Simulation summary

r²SCAN+rVV10 predicts that a surface Hf atom (bonded to 6 O, and to O of the adsorbate; 3.1 Å below the adsorbate-free surface's top heavy atom) beside reacted hexafluoroacetylacetone (enol) (split into C5HF6O2 (on Hf) and H (on O)) on am-HfO2 with a surface OH concentration of 6.7 per nm² (adsorption density 0.84 nm⁻²) (remark: one small patch, and a learned potential made the glass; other products may be lower) has a smallest bond length d(Hf–O) of 2.04 Å, a max. Hf-O bond distance of 2.26 Å and a length of the Hf-O bond to the adsorbed species of 2.31 Å.